Crystal, Symmetry, Case, Method, Result
ordered Sn0.5Si0.125Ge0.375, P3m1, "biaxial ε∥ = +3%, (0001) plane", LAK, electronic density of states near the Fermi level (within about 0.2 eV) 0.076 states/eV per atom
ordered In0.2Ga0.4Al0.4As, R3m, -, PBEsol, mean atomic volume 23.9 Å^3/atom
SnGeSTe, R3m, -, rev-vdW-DF2, hole conductivity effective mass (directional harmonic mean) 0.146 m₀
Nb2WMoO8, C2/m, -, PBE, mean bond length between the Mo site and its 6 nearest neighbours 2.050 Å
TaSiC2, P3m1, -, SevenNet-0 (machine-learned potential), mean atomic volume 12.2 Å^3/atom
tungsten trisulfide, Pm-3m, "+4.5% equibiaxial strain in (001), other strain components zero", GFN1-xTB (tight binding), elastic strain energy 77.14 meV/atom; average in-plane stress (tensile positive) 9.347 GPa
SnSi7, P-43m, "+1% biaxial strain in the (001) plane, other dimensions held", LDA, elastic strain energy 2.634 meV/atom; average in-plane stress (tensile positive) 1.918 GPa
InO3Sc, P63/mmc, keeping the ScGaO3 lattice, PBE, nearest-neighbor distance averaged over all atoms 2.024 Å; mean bond length between the In site and its 5 nearest neighbours 1.985 Å
ordered Cd0.5Zn0.5SiO3, R3, uniaxial [1-100] strain of +3%, CHGNet 0.3.0 (machine-learned potential), mean atomic volume 10.8 Å^3/atom
CdZn3Se2Te2, Pm, at 0.5 GPa, LDA, conduction-band effective mass 0.07 m₀
ordered NaCl0.8I0.2, P4/mmm, -, WC, computed band gap 2.79 eV
CN5Ta6, P2/m, -, r2SCAN, electronic density of states near the Fermi level (within about 0.4 eV) 0.362 states/eV per atom